tungsten oxide (WO3) [P2_1/c, no. 14], gap: own, wavelength: 589, thickness: 500
functional: r²SCAN with independent particles and r²SCANh's gap, at long wavelengths
index of refraction n(λ → ∞) at the independent-particle level: 2.28
long-wavelength birefringence in the independent-particle approximation: 0.146
measured: WO3 (phase not stated): refractive index = 2 (at 2000 nm, thin-film databook value)